r2SCAN run on crystal of ZnO grown under hydrogen at 10^−2 bar, anion share 0.9 and a temperature of 800 °C, with lithium doping of 10^18 per cm³ (remark: hydrogen from H2 or its compound with the anion, whichever gives it the lower chemical potential) finished: Fermi energy εF at a temperature of 300 K = 0.177 eV, acceptor energy level = 0.234 eV, common logarithm of the solubility per cubic centimeter = 20.47, solute supersaturation Δμ = -0.897 eV